When the surface reaction RuOF4(ads) + Al(ads) → RuOF3(ads) + AlF(ads) on Ru(0001) is calculated with RPBE//rev-vdW-DF2 (remark: a lower minimum lies just before the saddle; further bonds break past the saddle; the top lies below the separated reactants or products), the energy barrier measured from the isolated adsorbed reactants is -0.71 eV.
When the surface reaction MoO2Br2(ads) + BH2(ads) → MoO2Br(ads) + BH2Br(ads) on Mo(110) is calculated with r²SCAN+rVV10//rev-vdW-DF2 (remark: the same calculation in rev-vdW-DF2 missed its lab check), the energy barrier measured from the isolated adsorbed reactants is 1.11 eV.
We ran optB88-vdW//rev-vdW-DF2 on the reaction Rh(CH2CHCHCH2)(Cp)* + O* → Rh(CH2CHCHCH)(Cp)* + OH* on Rh(111) (remark: the same calculation in rev-vdW-DF2 missed its lab check) and found that its energy barrier measured from the isolated adsorbed reactants is 1.57 eV.
We ran RPBE//rev-vdW-DF2 on the reaction of adsorbed AlH(CH3)2 with adsorbed TiBr4 to give adsorbed AlH(CH3)2Br and adsorbed TiBr3 on Al-terminated γ-TiAl(110) (remark: may include the slab's own magnetism; the barrier may be too low, as DFT didn't follow the whole path) and found that its energy barrier measured from the isolated adsorbed reactants is 1.34 eV.
When the reaction cyclo[CCH2CH2CHCCH2CH2CH]* + O* → cyclo[CCH2CH2CHCCHCH2CH]* + OH* on Ir(111) is calculated with optB88-vdW//rev-vdW-DF2 (remark: the same calculation in rev-vdW-DF2 missed its lab check), the energy barrier measured from the isolated adsorbed reactants is 1.26 eV.
We ran r²SCAN+rVV10//rev-vdW-DF2 on the reaction CuCl* + BH2* → Cu* + BH2Cl* on Cu(111) (remark: the same calculation in rev-vdW-DF2 missed its lab check; the saddle is only one stage's, and another may be higher; DFT didn't follow the whole path) and found that its energy barrier measured from the isolated adsorbed reactants is 0.18 eV.